gas-phase reaction Ga(iPr-amd) → Ga + iPr-amd, iPr-amd: N,N'-diisopropylacetamidinato | PBE0-D3(BJ) | shortest Ga-N distance to the leaving ligand in the reactant: 2.122 Å | longest Ga-N distance to the leaving ligand in the reactant: 2.131 Å | total Wiberg-Mayer bond order to the leaving ligand: 1.07 | Bader charge on the leaving ligand in the reactant: -0.63 e | electronic dissociation energy to unrelaxed fragments: 388 kJ/mol